DFT results

| Crystal | Symmetry | System | Functional | Remark | Result |
|---|---|---|---|---|---|
| AgGaHg2S4 | I-42m, #121 | H in an interstitial position (H_i), at the defect's most favorable μ limit | r²SCAN with HSE06 band edges | - | formation energy with Fermi level at valence band top (charge +1) 0.05 eV; formation energy with Fermi level at valence band top (charge 0) 1.23 eV |
| In2Si1.3Ge0.7O7 | C2/m | random alloy | DFT-HSE06 | - | calculated band gap 4.39 eV |
| Sb2Se(0001) surface | P-3m1, #164 | terminated by Se over Sb | r²SCAN+rVV10 | - | work function 4.81 eV |
| Ba2MoO6Ta(100) surface | Fm-3m, #225 | terminated by Ba2O2 over TaMoO4, from the bulk band edges | r²SCAN+U | - | electron affinity 0.31 eV |
| antiperovskite GeOSr3 | Pnma, #62 | missing Sr atom (v_Sr), growth environment most conducive to this defect, lattice site 4c (0.01, 0.25, 0.06) | r²SCAN+rVV10 with HSE06 band edges | From another starting structure this defect rearranged the whole cell, so a lower form exists, its energies are upper limits, and its levels may be wrong | formation energy with Fermi level in mid gap 0.99 eV |
| LiSTl | P4/nmm, #129 | substitutional N on the S site (N_S), at the defect's most favorable μ limit | r²SCAN+rVV10 with HSE06 band edges | - | formation energy with Fermi level at valence band top (charge +3) 2.34 eV; formation energy with Fermi level at valence band top (charge +2) 2.78 eV; formation energy with Fermi level at valence band top (charge 0) 3.81 eV; formation energy with Fermi level at valence band top (charge -1) 4.68 eV |
| AgCdCuSiTe4 | I-4, #82 | substitutional Pm on the Cd site (Pm_Cd) | r²SCAN+rVV10 with HSE06 band edges | - | unpaired electrons outside 4f shells (charge +1) 0.00; unpaired electrons outside 4f shells (charge 0) 1 |
| cubic O3Y2 | - | Si-F pair (Si_Y–F_O) | DFT-r2SCAN | - | binding energy (positive if they attract) (F_O(+1) + Si_Y(+2) → F_O–Si_Y(+3)) 0.13 eV; binding energy (positive if they attract) (F_O(+1) + Si_Y(+1) → F_O–Si_Y(+2)) 0.34 eV; binding energy (positive if they attract) (F_O(+1) + Si_Y(-1) → F_O–Si_Y(0)) 1.08 eV; binding energy (positive if they attract) (F_O(0) + Si_Y(-1) → F_O–Si_Y(-1)) 1.15 eV; binding energy (positive if they attract) (F_O(-1) + Si_Y(-1) → F_O–Si_Y(-2)) 0.93 eV |
| stannite-type Ag2S4SnZn | - | substitutional Al on the Sn site (Al_Sn), at the defect's most favorable μ limit | r²SCAN with HSE06 band edges | - | formation energy with Fermi level at valence band top (charge 0) 1.05 eV; formation energy with Fermi level at valence band top (charge -1) 1.15 eV |
| BaPt2O6 | P-31m | (0001) surface, ending in half a plane of Ba over 3 O | DFT-r2SCAN | - | moment within spheres of topmost atoms (Pt) 0.29 μB |
| stannite CdCu2S4Sn(110) surface | I-42m, #121 | terminated by CdSnS2 over Cu2S2, from the bulk band edges | DFT-r2SCAN | - | ionization energy 5.21 eV |
| bixbyite In2O3 | Ia-3 | Zn on In's site next to interstitial H | DFT-HSE06 | the host may rearrange around Zn_In(+1) | binding energy (positive if they attract) (Fermi level at the host's own trapped hole's level) -0.02 eV |
| InLa2Si2(010) surface | Pbam, #55 | terminated by La over Si | DFT-r2SCAN | - | surface energy 1.01 J/m² |
| GeS2 | I-42d, #122 | substitutional F on the S site (F_S), at the defect's most favorable μ limit | r²SCAN with HSE06 band edges | - | formation energy with Fermi level in mid gap 1.21 eV |
| In2Te5(I) | - | missing Te atom (v_Te), Wyckoff site 4a, (x, y, z) = (0.49, 0.27, 0.74), atomic chemical potentials minimizing the defect formation energy | r²SCAN+rVV10 with HSE06 band edges | further charges may be stable | formation energy with Fermi level in mid gap 0.90 eV |
| O5SiY2 | P21/c, #14 | interstitial Si (Si_i), at the defect's most favorable μ limit | r²SCAN with HSE06 band edges | further charges may be stable | formation energy with Fermi level at valence band top (charge +4) -10.31 eV; formation energy with Fermi level at valence band top (charge +3) -6.27 eV; formation energy with Fermi level at valence band top (charge +2) -3.69 eV; formation energy with Fermi level at valence band top (charge +1) 1.68 eV; formation energy with Fermi level at valence band top (charge 0) 6.50 eV; formation energy with Fermi level at valence band top (charge -1) 11.06 eV |